Simulation summary

crystal; symmetry; system; method; remark; result
dissociation step [VO₂(H₃PO₄)(H₂O)₃]⁺ = [VO₂(H₂PO₄)(H₂O)₃] + H⁺ (aqueous); -; ligand, in any protonation state: phosphate; ωB97M-V/C-PCM//B3LYP-D4 with no outer waters and a literature proton hydration energy; the same calculation in ωB97M-V/SMD missed its lab check; pKa at 25 °C -7.7
cassiterite (SnO₂); -; Re on the Sn site, charge +3; r²SCAN; such values missed their lab check; "initial-state O 1s binding-energy shift from the perfect crystal (mean over 2 atoms 1.9 Å from the defect's centre, the lower in value of 2 sorts there) 2.05 eV; initial-state O 1s binding-energy shift from the perfect crystal (mean over 4 atoms 1.9 Å from the defect's centre, the higher in value of 2 sorts there) 2.39 eV; initial-state O 1s binding-energy shift from the perfect crystal (mean over 4 atoms 3.6 Å from the defect's centre) 0.95 eV; initial-state O 1s binding-energy shift from the perfect crystal (mean over 3 atoms 3.7 Å from the defect's centre) 1.23 eV"
m-HfO₂; -; W on the Hf site, charge +1, spin 1/2, about C1 symmetry, nucleus: Hf with 7 O at 2.03 to 2.24 Å, 3.3 Å from the atom with the most spin; HSE06; "hardly checked against measurements for such a metal; the isotropic part lacks core polarization"; "principal ¹⁷⁷Hf hyperfine value (smallest in size) 9.04 MHz; principal ¹⁷⁷Hf hyperfine value (middle in size) 9.43 MHz; principal ¹⁷⁷Hf hyperfine value (largest in size) 10.7 MHz"
gas-phase dissociative ionization e⁻ + GeMe3(NEt2) → GeMe2(NEt2)⁺ + CH3 + 2 e⁻; -; -; B2GP-PLYP-D3(BJ)//ωB97X-D3(BJ); not checked against measurements; thermochemical threshold energy at 0 K 8.73 eV
[Al(C₆H₅O₂)(H₂O)₄]2+ cation in aqueous media; -; "octahedral, singlet, ligand bound by 1 phenolic O and 1 phenolic OH, protonated at coordinated phenolic O; ligand, in any protonation state: catecholate"; B3LYP-D4/C-PCM with no outer waters; -; "bond length from Al to the ligand's phenolic O 1.806 Å; bond length from Al to the ligand's phenolic OH 1.974 Å; shortest bond length from Al to water 1.904 Å; longest bond length from Al to water 1.933 Å"
Cu; Fm-3m; interstitial F atom, another low site, F next to 4 Cu, 1.55 Å from the nearest ideal Cu site; r²SCAN; -; "vibrational energy ħω of F in the fixed host (lowest of three modes) 48 meV; vibrational energy ħω of F in the fixed host (middle of three modes) 48 meV; vibrational energy ħω of F in the fixed host (highest of three modes) 48 meV"
RhAl; Pm-3m; free-standing (100) slab, 1.04 nm thick,, 7 atomic layers, both faces Al-terminated, 300 K, current along [010]; PBEsol on rescaled r2SCAN geometries; "not checked against measurements; the relaxation wasn't fully converged; functionals differ widely on its moments"; "ballistic conductance per width 11.2 G₀/nm; ballistic conductance per cross-sectional area 0.836 ×10¹⁵ S/m²; ratio to the bulk's ballistic conductance per area 1.73; ratio to the bulk's conductivity (at the same constant relaxation time) 1.03; share of the ballistic conductance in the majority spin channel 56 %"
W; Im-3m; exchange of a solute Al atom with a neighboring W vacancy, 2.74 Å jump with fractional vector 0.5, 0.5, 0.5; LAK + a wind-force scattering model; "the same calculation in r2SCAN missed its lab check; the calculated sign isn't robust; its sign is often wrong in transition metals"; electron-wind coefficient K, the wind's effective charge times the resistivity (negative if pushed along the electron flow) (current along the jump) 15 μΩ cm
amorphous InGaZnO₄ quenched at 3 K/ps; -; "O atom (bonded to 2 In, 1 Ga and 1 Zn; 2.82 Å from the defect) at an O vacancy (charge 0; the missing O was bonded to 1 In and 2 Ga; nearest metals Ga at 1.5 Å, Ga at 1.7 Å, In at 2.4 Å, In at 3.2 Å and Ga at 3.6 Å)"; LAK on r2SCAN geometries; "such values missed their lab check; a learned potential made the glass"; quadrupole coupling C_Q of ¹⁷O 1.92 MHz
the gas-phase ligand exchange MoOF4 + SiH(CH3)3 → MoH(O)F3 + SiF(CH3)3; -; -; r2SCAN-D4//ωB97X-D3(BJ); not checked against measurements; reaction enthalpy at 298 K -26.5 kJ/mol
Ga₂O₃; C2/m; β-gallia-type structure, axes b < c < a, β = 104°, in shear on (100) along [00-1], other stresses relaxed; r²SCAN; -; stiffness of the softest long-wavelength acoustic wave (at 21% shear strain) 10.7 GPa
gaseous hexane; -; "C atom (bonded to 2 H and 2 C; the lower in binding energy of 2 such; one of 2 alike), isolated molecule"; RPBE ΔSCF on r2SCAN+rVV10 geometries; -; "core-level C 1s binding energy (from the vacuum level, calibrated to one measured line) 290.22 eV; core-level C 1s binding-energy shift (relative to C bonded to 4 H in gaseous CH4) -0.62 eV"
ZnO; -; Si on the Zn site, with the pure elements as reservoirs; HSE06; not checked against measurements; "formation energy with Fermi level in mid gap -4.48 eV; most stable charge with Fermi level in mid gap 2 e; formation energy with Fermi level at valence band top (charge +2) -7.03 eV"
non-crystalline Al₂O₃ with 7.2 surface OH groups per square nanometer; -; "WCl5 adsorbed on a full inhibitor layer of (dimethylamino)trimethylsilane (bound by SiMe3(NMe2) + H* → SiC3H9* + C2H7N; 2.7 per nm²), 1.11 nm² cell, gas at 10 Pa"; transition-state theory on r2SCAN+rVV10; "not checked against measurements; one patch of a glass that a learned potential made; the slab has a lower form; with estimated vibrations"; log10 of the equilibrium fractional coverage by the intact molecule, ignoring reactions (400 °C) -8.6
ferroelectric LiNbO₃; -; La on the Li site; r2SCAN with HSE06 band edges; "the carriers may be the host's own; a charge may not be stable; a further charge may be stable"; highest stable charge 3 e
[Sr(C₂H₄O₇P₂)(H₂O)₅]²⁻(aq); -; "distorted square antiprismatic, singlet, ligand bound by 1 alcohol OH and 2 phosphoryl O, protonated at coordinated alcohol O; ligand, in any protonation state: 1-hydroxyethane-1,1-diphosphonate"; ωB97M-V/SMD//B3LYP-D4 with no outer waters; -; "HOMO energy -8.845 eV; LUMO energy (may be a diffuse state) 0.520 eV; continuum solvation energy -1210.9 kJ/mol; dipole moment (about the center of mass) 40.17 D"
an extra Li atom in amorphous TiO2; -; charge +1, mean over cells; HSE06 on r2SCAN geometries; "not checked against measurements; a learned potential made the glass"; barrier to migrate 10 Å from its lowest site 1.28 eV
N on O's site in amorphous Ga-Zn oxide (Ga:Zn = 1:2); -; at an O site originally bonded to Ga at 1.85 Å, Zn at 1.97 Å, Zn at 2.02 Å, Zn at 2.12 Å; HSE06; "a learned potential made the glass; not checked against measurements, and a related check on crystals missed; one site in one model"; "reaction energy of filling the O vacancy (negative if favourable) (from ½N2, charge 0 when empty and -1 when filled, Fermi level at the conduction band minimum) 0.37 eV; reaction energy of filling the O vacancy (negative if favourable) (from ½N2, charge +2 when empty and -1 when filled, Fermi level at the conduction band minimum) -0.26 eV"
Σ97 (978)[11-2] symmetric tilt grain boundary in bcc Mo; -; -; r²SCAN; -; radius of the largest interstitial hole, to the nearest nucleus 2.18 Å
a-In-Zn-O (cation ratio In:Zn = 1:5); -; Zn atom (bonded to 4 O at 1.90 to 2.01 Å), defect-free, quenched sample 2; r²SCAN; "such values missed their lab check; a learned potential made the glass"; "quadrupole coupling C_Q of ⁶⁷Zn -22.1 MHz; field-gradient asymmetry η 0.34"
heavily bismuth-doped SiGe (F-43m, 1.5×10²¹ dopant atoms/cm³ on 6.25% of the germanium sites); -; ordered alloy, periodic array of neutral dopants, at the undoped r2SCAN lattice, no spin-orbit coupling; r²SCAN; the same calculation in HSE06 missed its lab check; "optical effective mass (undoped host with as many electrons in rigid bands) 0.393 m_e; unscreened plasma energy (undoped host with as many electrons in rigid bands) 2.27 eV"
Lu₄Rh₇Ge₆; Im-3m; r2SCAN structure; r2SCAN with spin–orbit coupling; -; mean Fermi velocity 3.65 ×10⁵ m/s
amorphous SiCN:H dielectric whose H atomic fraction is 39% (represented by Si₃₆N₂₂C₂₈H₅₄); -; reaction Si-H + CH3OH → Si-OCH3 + H2 of one molecule with one Si-H bond, at one 1.49 Å bond picked for a low transition state, with the attacked Si bonded to 1 H, 2 N and 1 C, and the leaving H to 1 Si, before the molecule comes; r2SCAN+rVV10; the glass is a bond-switching model; "Bader charge of the attacked Si 2.89 e; Bader charge of the leaving H -0.69 e"
interstitial F at the Σ11 (113)[1-10] symmetric tilt grain boundary in L12 Al3Sc; -; 1.81 solute atoms per nm²; r²SCAN; -; "shortest F-Al distance 1.80 Å; shortest F-Sc distance 2.06 Å; Bader charge of the F solute -0.98 e; expansion normal to the boundary, relative to the clean one 0.17 Å"